First-principles data

MnAl2TiO6 (R3), +1% biaxial strain in the (0001) plane, other dimensions held by PBEsol+DMFT (remark: not the ground state) → largest persistent d-electron local moment in the paramagnet 4.828 Bohr magnetons, largest equal-time local magnetic moment of any d shell 4.846 Bohr magnetons
La₂Pd₆In (P3̄m1, trigonal) by PBEsol+DMFT → largest persistent d-electron local moment in the paramagnet 0.000 Bohr magnetons, largest equal-time local magnetic moment of any d shell 0.692 Bohr magnetons, mass enhancement m*/m 1.012
Nb₇Cr (I4/mmm, tetragonal) by PBEsol+DMFT → largest persistent d-electron local moment in the paramagnet 0.636 Bohr magnetons, largest equal-time local magnetic moment of any d shell 2.153 Bohr magnetons, mass enhancement m*/m 1.202
RbCrSe₂ (R3̄m, rhombohedral), on the lattice of CsCrSe2 by PBEsol+DMFT → largest persistent d-electron local moment in the paramagnet 3.262 Bohr magnetons, largest equal-time local magnetic moment of any d shell 3.454 Bohr magnetons
Co₂FeSi (Pm3̄m, cubic) by PBEsol+DMFT → largest persistent d-electron local moment in the paramagnet 2.515 Bohr magnetons, largest equal-time local magnetic moment of any d shell 2.742 Bohr magnetons
Mn₂IrCo₂PdGa₂ (P4̄m2, tetragonal), +2.4% biaxial strain in the (001) plane by PBEsol+DMFT → largest persistent d-electron local moment in the paramagnet 3.689 Bohr magnetons, largest equal-time local magnetic moment of any d shell 3.828 Bohr magnetons
FePt3Pd12 (P4/mmm) by PBEsol+DMFT → largest persistent d-electron local moment in the paramagnet 3.095 Bohr magnetons, largest equal-time local magnetic moment of any d shell 3.200 Bohr magnetons
MnFe₂Al₃ (Cmmm, orthorhombic) by PBEsol+DMFT → largest persistent d-electron local moment in the paramagnet 2.439 Bohr magnetons, largest equal-time local magnetic moment of any d shell 2.824 Bohr magnetons
Y₂Ni₂Si (Immm, orthorhombic) by PBEsol+DMFT → largest persistent d-electron local moment in the paramagnet 0.055 Bohr magnetons, largest equal-time local magnetic moment of any d shell 0.999 Bohr magnetons, mass enhancement m*/m 1.096
Ba2Mn2Rh2As3P (C2) by PBEsol+DMFT → largest persistent d-electron local moment in the paramagnet 1.325 Bohr magnetons, largest equal-time local magnetic moment of any d shell 2.403 Bohr magnetons, mass enhancement m*/m 2.188
MnCo₃ (P6₃/mmc, hexagonal) by PBEsol+DMFT → largest persistent d-electron local moment in the paramagnet 2.715 Bohr magnetons, largest equal-time local magnetic moment of any d shell 3.167 Bohr magnetons
hexagonal niobium diboride, +3% shear strain between [11-20] and [0001] by PBEsol+DMFT → largest persistent d-electron local moment in the paramagnet 0.076 Bohr magnetons, largest equal-time local magnetic moment of any d shell 1.678 Bohr magnetons, mass enhancement m*/m 1.060
CrFCl2 (Immm), +1% biaxial strain in the (001) plane by PBEsol+DMFT → largest persistent d-electron local moment in the paramagnet 3.011 Bohr magnetons, largest equal-time local magnetic moment of any d shell 3.146 Bohr magnetons
Tl₂LiTiCl₆ (P3̄m1, trigonal) by PBEsol+DMFT → largest persistent d-electron local moment in the paramagnet 0.997 Bohr magnetons, largest equal-time local magnetic moment of any d shell 1.398 Bohr magnetons
WTiSSe₂Te (P3m1, trigonal) by PBEsol+DMFT → largest persistent d-electron local moment in the paramagnet 0.119 Bohr magnetons, largest equal-time local magnetic moment of any d shell 1.484 Bohr magnetons, mass enhancement m*/m 1.075
RuPt₆Ni (P4/mmm, tetragonal) by PBEsol+DMFT → largest persistent d-electron local moment in the paramagnet 0.573 Bohr magnetons, largest equal-time local magnetic moment of any d shell 1.696 Bohr magnetons, mass enhancement m*/m 1.396
Fe₂Pt₇ (P3̄1m, trigonal) by PBEsol+DMFT → largest persistent d-electron local moment in the paramagnet 2.817 Bohr magnetons, largest equal-time local magnetic moment of any d shell 2.973 Bohr magnetons
Pt₂PdFe₉ (P4/mmm, tetragonal) by PBEsol+DMFT → largest persistent d-electron local moment in the paramagnet 2.126 Bohr magnetons, largest equal-time local magnetic moment of any d shell 2.551 Bohr magnetons
RuOCl₂ (Immm, orthorhombic), at 2 GPa by PBEsol+DMFT → largest persistent d-electron local moment in the paramagnet 0.071 Bohr magnetons, largest equal-time local magnetic moment of any d shell 1.507 Bohr magnetons, mass enhancement m*/m 1.183
Fe₃In (Fm3̄m, cubic) by PBEsol+DMFT → largest persistent d-electron local moment in the paramagnet 2.390 Bohr magnetons, largest equal-time local magnetic moment of any d shell 2.651 Bohr magnetons
Rb₂MnF₅ (P4/mmm, tetragonal) by PBEsol+DMFT → largest persistent d-electron local moment in the paramagnet 3.915 Bohr magnetons, largest equal-time local magnetic moment of any d shell 3.966 Bohr magnetons
CrRuFe2 (P4/mmm), +2.4% uniaxial strain along [110], other dimensions held by PBEsol+DMFT → largest persistent d-electron local moment in the paramagnet 0.764 Bohr magnetons, largest equal-time local magnetic moment of any d shell 2.097 Bohr magnetons, mass enhancement m*/m 1.845
Fe3N (P6322) by PBEsol+DMFT → largest persistent d-electron local moment in the paramagnet 1.241 Bohr magnetons, largest equal-time local magnetic moment of any d shell 2.152 Bohr magnetons, mass enhancement m*/m 2.846
Fe₄IrAl₅ (P4/mmm, tetragonal), -0.8% biaxial strain in the (001) plane by PBEsol+DMFT → largest persistent d-electron local moment in the paramagnet 0.581 Bohr magnetons, largest equal-time local magnetic moment of any d shell 1.719 Bohr magnetons, mass enhancement m*/m 1.658